Compound  Symmetry  Case  Method  Remark  Result  experimental value
SnS  P212121  (001) face, 19.4 Å film  MS0  doubtful: the cells may differ in a second way, such as a distortion that only some of them made, so their differences needn't come from the stated change  valence band maximum below the vacuum level 4.37 eV  SnS (Pnma): ionisation energy 4.71 eV (single crystal, 300 K, XPS)
Y2Si2O7  P21/m  cadmium replacing yttrium, 1 in 8  GAM  doubtful: it includes the strain energy of another functional's geometry  energy of substitution 7.82 eV  -